## ordered Ga0.75Al0.25P in P-43m, No. 215, point defect I_{P}, an ordered alloy, in the growth that favours it most, with chemical potentials relative to the elements of -1.06 eV for I and -1.05 eV for P
r2SCAN with HSE06 band edges results
remark: not converged with the cell's size; not checked against measurements
E_f(q = +2, EF = E_VBM): 0.10 eV
E_f(q = +1, EF = E_VBM): 1.97 eV
E_f(q = 0, EF = E_VBM): 3.61 eV
midgap formation energy: 2.39 eV

## zircon (ZrSiO4), point defect N_{i}, in the growth that favours it most, with chemical potentials relative to the elements of -1.03 eV for N
r2SCAN with HSE06 band edges results
remark: a lower state may be missing; the guest may have taken a host atom's site; not checked against measurements
E_f(q = -3, EF = E_VBM): 18.06 eV

## zinc-blende ZnS in F-43m, No. 216, point defect B_{i}, in the growth that favours it most, with chemical potentials relative to the elements of -0.04 eV for B
r2SCAN with HSE06 band edges results
remark: a lower state may be missing; an unsure finite-size correction; not checked against measurements
E_f(q = +3, EF = E_VBM): -0.09 eV

## orthorhombic lead zirconate, point defect Bi_{Pb}, on the 4h site with 8 O neighbours at a mean 2.73 Å, in the growth that favours it most, with chemical potentials relative to the elements of 0 eV for Bi and -0.35 eV for Pb
r2SCAN with HSE06 band edges results
remark: an unsure finite-size correction; not checked against measurements
E_f(q = -5, EF = E_VBM): 17.52 eV

## ordered Hf0.5Zr0.5O2 in P2_1, No. 4, point defect Mn_{Zr}, an ordered alloy, with the pure elements as reservoirs
HSE06 results
remark: a hybrid suits this metal reservoir poorly; not checked against measurements
E_f(q = -2, EF = E_VBM): 11.09 eV

## zinc-blende aluminum antimonide, point defect Ar_{i}, in the growth that favours it most, with chemical potentials relative to the elements of 0 eV for Ar
r2SCAN+rVV10 with HSE06 band edges results
remark: a lower state may be missing; not checked against measurements
E_f(q = 0, EF = E_VBM): 3.04 eV
midgap formation energy: 3.04 eV

## baddeleyite-type hafnium oxide, point defect As_{O}, on the 4e site with 3 Hf + 1 O neighbours at a mean 2.19 Å, with the pure elements as reservoirs
HSE06 results
remark: an unsure finite-size correction; not checked against measurements
E_f(q = +7, EF = E_VBM): -5.95 eV

## ordered Ga0.5Al0.5Sb in P-4m2, No. 115, point defect Rh_{Ga}, an ordered alloy, in the growth that favours it most, with chemical potentials relative to the elements of -1.83 eV for Rh and -0.41 eV for Ga
r2SCAN+rVV10 with HSE06 band edges results
remark: not checked against measurements
E_f(q = -1, EF = E_VBM): 3.82 eV
E_f(q = -2, EF = E_VBM): 4.92 eV
E_f(q = -3, EF = E_VBM): 6.57 eV

## ordered In0.75Al0.25As in P-43m, No. 215, point defect Li_{Al}, an ordered alloy, with the pure elements as reservoirs
HSE06 results
remark: not converged with the cell's size; not checked against measurements
E_f(q = -1, EF = E_VBM): 2.52 eV

## MgZnSe2 in P-4m2, interstitial Si, an ordered alloy, in the growth that favours it most, with chemical potentials relative to the elements of 0 eV for Si
r2SCAN+rVV10 with HSE06 band edges results
remark: a lower state may be missing; an unsure finite-size correction; not checked against measurements
E_f(q = +3, EF = E_VBM): 0.08 eV

## Si2CN4 (silicon carbodiimide nitride) in Aea2, No. 41, point defect Re_{C}, with the pure elements as reservoirs
HSE06 results
remark: a hybrid suits this metal reservoir poorly; not checked against measurements
E_f(q = -1, EF = E_VBM): 6.78 eV
E_f(q = -2, EF = E_VBM): 11.40 eV
E_f(q = -3, EF = E_VBM): 16.07 eV

## cubic cadmium telluride, point defect Re_{Cd}, in the growth that favours it most, with chemical potentials relative to the elements of 0 eV for Re and -0.79 eV for Cd
r2SCAN+rVV10 with HSE06 band edges + a polaron self-interaction correction results
remark: not checked against measurements
E_f(q = 0, EF = E_VBM): 3.99 eV

## rhombohedral barium titanate, point defect Co_{i}, with the pure elements as reservoirs
HSE06 results
remark: a lower state may be missing; not converged with the cell's size; a hybrid suits this metal reservoir poorly; not checked against measurements
E_f(q = 0, EF = E_VBM): 3.98 eV

## rock-salt lead selenide, point defect P_{Se}, in the growth that favours it most, with chemical potentials relative to the elements of -0.04 eV for P and -1.31 eV for Se
r2SCAN+rVV10 with HSE06 band edges results
remark: not checked against measurements
E_f(q = -1, EF = E_VBM): 0.61 eV
midgap formation energy: 0.25 eV

## ordered Mg0.75Cd0.25Te in P-43m, No. 215, point defect Bi_{Te}, an ordered alloy, in the growth that favours it most, with chemical potentials relative to the elements of 0 eV for Bi and -1.03 eV for Te
r2SCAN+rVV10 with HSE06 band edges results
remark: not checked against measurements
E_f(q = +3, EF = E_VBM): 0.82 eV
E_f(q = +2, EF = E_VBM): 0.87 eV
E_f(q = +1, EF = E_VBM): 1.07 eV
E_f(q = 0, EF = E_VBM): 1.67 eV
E_f(q = -1, EF = E_VBM): 2.87 eV
midgap formation energy: 1.50 eV

## luzonite Ga0.75Al0.25As in P-43m, No. 215, point defect Co_{Ga}, an ordered alloy, in the growth that favours it most, with chemical potentials relative to the elements of -0.17 eV for Co and -0.56 eV for Ga
r2SCAN with HSE06 band edges results
remark: the defect may not keep this charge in a larger cell; not checked against measurements
E_f(q = +1, EF = E_VBM): 2.07 eV

## zinc-blende InSb, Er on In's site, in the growth that favours it most, with chemical potentials relative to the elements of -2.24 eV for Er and 0 eV for In
r2SCAN+rVV10 with HSE06 band edges results
remark: an unsure finite-size correction; the guest's 4f shell is frozen; not checked against measurements
E_f(q = 0, EF = E_VBM): 1.65 eV
midgap formation energy: 1.65 eV

## MgZnO2 in Pmc21, W on Zn's site, an ordered alloy, in the growth that favours it most, with chemical potentials relative to the elements of -0.14 eV for W and 0 eV for Zn
r2SCAN with HSE06 band edges results
remark: the host itself is unstable; the chemical potentials are unsure; an unsure finite-size correction; not checked against measurements
E_f(q = +4, EF = E_VBM): -6.18 eV
E_f(q = +3, EF = E_VBM): -5.08 eV
midgap formation energy: 0.72 eV

## ordered Mg0.125Zn0.875Se in F-43m, No. 216, point defect Au_{Mg}, an ordered alloy, in the growth that favours it most, with chemical potentials relative to the elements of 0 eV for Au and -2.68 eV for Mg
r2SCAN with HSE06 band edges results
remark: not checked against measurements
E_f(q = +1, EF = E_VBM): 0.78 eV
E_f(q = -1, EF = E_VBM): 2.27 eV
midgap formation energy: 1.02 eV

## ordered AlSb0.125As0.875 in F-43m, No. 216, point defect Pd_{Al}, an ordered alloy, on the 16e site with 3 As + 1 Sb neighbours at a mean 2.49 Å, in the growth that favours it most, with chemical potentials relative to the elements of -1.31 eV for Pd and -0.54 eV for Al
r2SCAN with HSE06 band edges results
remark: not checked against measurements
E_f(q = +1, EF = E_VBM): 2.53 eV
E_f(q = -2, EF = E_VBM): 5.57 eV
E_f(q = -3, EF = E_VBM): 7.66 eV

## monoclinic gallium oxide, point defect C_{O}, on the 4i site with 3 Ga neighbours at a mean 1.87 Å, in the growth that favours it most, with chemical potentials relative to the elements of 0 eV for C and -3.37 eV for O
r2SCAN with HSE06 band edges results
remark: an unsure finite-size correction; not checked against measurements
E_f(q = +6, EF = E_VBM): -6.83 eV

## B-niobium pentoxide, point defect Pt_{i}, in the growth that favours it most, with chemical potentials relative to the elements of 0 eV for Pt
r2SCAN with HSE06 band edges results
remark: a lower state may be missing; an unsure finite-size correction; not checked against measurements
E_f(q = +6, EF = E_VBM): -8.70 eV
E_f(q = +5, EF = E_VBM): -8.22 eV
E_f(q = +4, EF = E_VBM): -7.54 eV
midgap formation energy: 0.58 eV

## c-boron phosphide, point defect Au_{B}, in the growth that favours it most, with chemical potentials relative to the elements of 0 eV for Au and -0.65 eV for B
r2SCAN with HSE06 band edges results
remark: not converged with the cell's size; not checked against measurements
E_f(q = +2, EF = E_VBM): 3.62 eV
E_f(q = +1, EF = E_VBM): 3.74 eV
E_f(q = 0, EF = E_VBM): 4.44 eV
E_f(q = -1, EF = E_VBM): 5.73 eV
E_f(q = -2, EF = E_VBM): 8.18 eV
midgap formation energy: 4.44 eV

## cubic gallium phosphide, point defect F_{P}, with the pure elements as reservoirs
HSE06 results
remark: not checked against measurements
E_f(q = -2, EF = E_VBM): 3.46 eV

## Ga7AlAs8 in F-43m, Mo on Al's site, an ordered alloy, in the growth that favours it most, with chemical potentials relative to the elements of -0.36 eV for Mo and -0.99 eV for Al
r2SCAN with HSE06 band edges results
remark: the defect may not keep this charge in a larger cell; not checked against measurements
E_f(q = +2, EF = E_VBM): 2.04 eV
E_f(q = -2, EF = E_VBM): 5.75 eV

## ordered In0.5Al0.5P in P-4m2, No. 115, point defect Sc_{Al}, in the growth that favours it most, with chemical potentials relative to the elements of -3.39 eV for Sc and -1.49 eV for Al
r2SCAN with HSE06 band edges results
remark: the defect may not keep this charge in a larger cell; not checked against measurements
E_f(q = -2, EF = E_VBM): 6.58 eV

## ordered Mg0.25Zn0.75Se in P-43m, No. 215, point defect W_{Mg}, an ordered alloy, in the growth that favours it most, with chemical potentials relative to the elements of 0 eV for W and -2.03 eV for Mg
r2SCAN with HSE06 band edges results
remark: not checked against measurements
E_f(q = +2, EF = E_VBM): 0.36 eV
E_f(q = +1, EF = E_VBM): 1.90 eV
E_f(q = 0, EF = E_VBM): 4.04 eV
E_f(q = -1, EF = E_VBM): 6.76 eV
E_f(q = -2, EF = E_VBM): 9.74 eV
midgap formation energy: 3.00 eV

## cubic boron nitride, point defect Si_{i}, in the growth that favours it most, with chemical potentials relative to the elements of 0 eV for Si
r2SCAN with HSE06 band edges results
remark: a lower state may be missing; the guest may have taken a host atom's site; an unsure finite-size correction; not checked against measurements
E_f(q = +4, EF = E_VBM): 4.28 eV

## Aurivillius-phase strontium bismuth tantalate in Cmc2_1, No. 36, point defect Cr_{Bi}, in the growth that favours it most, with chemical potentials relative to the elements of -4.26 eV for Cr and -1.5 eV for Bi
r2SCAN with HSE06 band edges results
remark: not checked against measurements
E_f(q = +3, EF = E_VBM): -3.96 eV
E_f(q = +2, EF = E_VBM): -1.95 eV
E_f(q = +1, EF = E_VBM): -0.19 eV
E_f(q = 0, EF = E_VBM): 1.69 eV
E_f(q = -1, EF = E_VBM): 4.82 eV
midgap formation energy: 1.69 eV

## YAG (YAG) in Ia-3d, No. 230, point defect Sr_{Al}, on the 16a site with 6 O neighbours at a mean 1.92 Å, in the growth that favours it most, with chemical potentials relative to the elements of -5.14 eV for Sr and -6.85 eV for Al
r2SCAN with HSE06 band edges results
remark: not converged with the cell's size; not checked against measurements
E_f(q = +1, EF = E_VBM): 3.78 eV
E_f(q = -1, EF = E_VBM): 5.38 eV
midgap formation energy: 2.26 eV

## A-type lanthanum oxide, point defect Co_{i}, with the pure elements as reservoirs
HSE06 results
remark: a lower state may be missing; an unsure finite-size correction; a hybrid suits this metal reservoir poorly; not checked against measurements
E_f(q = +5, EF = E_VBM): -4.70 eV

## 3R-MoS2 in R3m, interstitial Li, in the growth that favours it most, with chemical potentials relative to the elements of -1.65 eV for Li
r2SCAN+rVV10 with HSE06 band edges + a hydrogenic model with r2SCAN's band mass results
remark: a lower state may be missing; not checked against measurements
E_f(q = 0, EF = E_VBM): 1.00 eV